Computed values

BaCuAgSn2 in I-4m2 by r2SCAN -> density of states at the Fermi energy including spin-orbit interaction 0.36 per eV per atom
LaHfPd2 in R-3m by r2SCAN -> density of states at the Fermi energy including spin-orbit interaction 0.76 per eV per atom
Mn3NTa3 in I41md by r2SCAN -> density of states at the Fermi energy including spin-orbit interaction 0.42 per eV per atom, cohesion energy calculated with SO coupling 5.80 eV/atom
AuCo4Zr in F-43m by r2SCAN -> density of states at the Fermi energy including spin-orbit interaction 0.97 per eV per atom
Au8CaSn2 in Immm by r2SCAN -> density of states at the Fermi energy including spin-orbit interaction 0.31 per eV per atom
Hf3MnRu2 in P4/mmm by r2SCAN -> density of states at the Fermi energy including spin-orbit interaction 0.36 per eV per atom, cohesion energy calculated with SO coupling 6.17 eV/atom
AsRh6Sb3Sr in P-6m2 by r2SCAN -> density of states at the Fermi energy including spin-orbit interaction 0.57 per eV per atom
AcSSb in P4/nmm by r2SCAN+rVV10 -> density of states at the Fermi energy including spin-orbit interaction 0.09 per eV per atom
Al3AuCa in I4mm by r2SCAN -> density of states at the Fermi energy including spin-orbit interaction 0.35 per eV per atom
CeNa2Te4Th in P2/m by r2SCAN+rVV10 -> density of states at the Fermi energy including spin-orbit interaction 0.61 per eV per atom
MgNb4Pt5 in P4/mmm by r2SCAN -> density of states at the Fermi energy including spin-orbit interaction 0.42 per eV per atom, cohesion energy calculated with SO coupling 6.02 eV/atom
BaGa2Sn in Pnma by r2SCAN -> density of states at the Fermi energy including spin-orbit interaction 0.27 per eV per atom
Bi3HfZr12 in Pmmm by r2SCAN -> density of states at the Fermi energy including spin-orbit interaction 1.21 per eV per atom
Pd4Te in P-421c by r2SCAN -> density of states at the Fermi energy including spin-orbit interaction 0.40 per eV per atom
ordered BaCd0.5Zn0.5SbF in P-4m2 by r2SCAN+rVV10 -> density of states at the Fermi energy including spin-orbit interaction 0.013 per eV per atom
Ir3MgSb4Sr2 in P-4m2 by r2SCAN -> density of states at the Fermi energy including spin-orbit interaction 0.49 per eV per atom
V2W in P-3m1 by r2SCAN -> density of states at the Fermi energy including spin-orbit interaction 1.15 per eV per atom, cohesion energy calculated with SO coupling 5.67 eV/atom
S6Ta3Ti in P6322 by r2SCAN -> density of states at the Fermi energy including spin-orbit interaction 0.08 per eV per atom, cohesion energy calculated with SO coupling 5.88 eV/atom
HfMg3Rh4 in P4/mmm by r2SCAN -> density of states at the Fermi energy including spin-orbit interaction 0.36 per eV per atom, cohesion energy calculated with SO coupling 4.76 eV/atom
AlCu4Hf2Zn in P-3m1 by r2SCAN -> density of states at the Fermi energy including spin-orbit interaction 0.35 per eV per atom, cohesion energy calculated with SO coupling 4.37 eV/atom
AuInSr2 in P4/mmm by r2SCAN -> density of states at the Fermi energy including spin-orbit interaction 0.62 per eV per atom
CTaTi2Zn in P4/mmm by r2SCAN -> density of states at the Fermi energy including spin-orbit interaction 0.68 per eV per atom, cohesion energy calculated with SO coupling 5.60 eV/atom
AuBa4Ir in C2/c by r2SCAN+rVV10 -> density of states at the Fermi energy including spin-orbit interaction 0.54 per eV per atom
Hf2IrTc in Fm-3m by r2SCAN -> density of states at the Fermi energy including spin-orbit interaction 0.13 per eV per atom